Simulation summary

A Si atom (bonded to 1 H at 1.48 Å and 3 C at 1.87 to 1.90 Å; bonded to the added H; 0.7 Å into the 4H-SiC from the interface at the Si face (0001) of 4H-SiC) at an O vacancy with added 2 H (charge 0; 1.3 Å into the amorphous SiO2 from the interface at the Si face (0001) of 4H-SiC) in a stack of nitrided SiO2 on the polar faces of 4H-SiC was studied in r²SCAN ΔSCF on HSE06 geometries (remark: atoms' shifts narrowly missed their lab check; one small model of the interface; the frozen core made Si's shifts 12% too large in test molecules), where its core-level Si 2p binding-energy shift (relative to the mean line inside the 4H-SiC without the defect) equals -0.22 eV.